- Ir₂CaBa₃O₈ [P-3m1]: r²SCAN theoretical band gap 0.0 eV
- hexagonal tungsten carbide, +2.4% uniaxial strain along [1-100], other dimensions held: MN15-L density of states within about 0.2 eV of the Fermi level 0.135 states/eV per atom
- inverse perovskite Sr₃GeO [Pnma]: GW (G0W0@r2SCAN) (remark: doubtful: the k-mesh, or the interpolation on it, may be too coarse) theoretical band gap 0.9 eV
- Pd₉Fe₂Hf [P4/mmm], +2% biaxial strain in the (110) plane, other dimensions held: PBEsol density of states within about 0.4 eV of the Fermi level 0.860 states/eV per atom, spin polarisation near the Fermi level -35.60 %, largest spin moment on one atom 3.432 μB, energy relative to the unstrained cell 15.50 meV/atom, mean in-plane stress, positive in tension 8.127 GPa